| crystal | space group | case | theory | remark | result |
|---|---|---|---|---|---|
| Ga1 N8 Sc1 Y6 | P2/m, #10 | - | MACE-MPA-0 (machine-learned potential) | without LO-TO splitting | maximum zone-center phonon frequency (no LO-TO splitting) 568 cm^-1 |
| Co6 Fe5 Ga1 | Immm, #71 | - | DFT-HSE06 | - | average DOS within approximately ±0.4 eV of the Fermi level 0.128 states/eV per atom; spin polarisation near the Fermi level 75.79 %; highest spin magnetic moment among all atomic sites 3.242 μB |
| fluorite-type AuIn2 | - | +1.5% uniaxial strain along [111] | DFT (LDA) | - | average DOS within approximately ±0.2 eV of the Fermi level 0.345 states/eV per atom; mean Fermi speed 11.58 10⁵ m/s |
| Al1 In1 P1 Sb1 | R3m, #160 | - | OFR2 | - | enthalpy of formation -0.23 eV atom⁻¹ |
| Cu1 Ni5 Sb2 | R-3m, #166 | R-3m order with 100% unlike pairs | optPBE-vdW | - | average DOS within approximately ±0.4 eV of the Fermi level 0.600 states/eV per atom |
| CaZrSiGeO7 | P1 | -1.6% biaxial strain in the (001) plane | rigid-ion Morse (force field) | - | elastic strain energy 5.317 meV/atom; ⟨σ_∥⟩ (tension positive) -4.146 GPa |
| Fe1 Pt4 Zn1 | P4/mmm, #123 | -4.5% biaxial strain in the (001) plane | PBEsol+DMFT | - | largest persistent d-electron local moment in the paramagnet 2.564 μB; maximum short-time (τ = 0) d-shell moment 2.814 μB |
| Al4 As3 In2 P3 | P3m1, #156 | - | PBEsol+SOC | - | theoretical E_g (direct) 0.852 eV |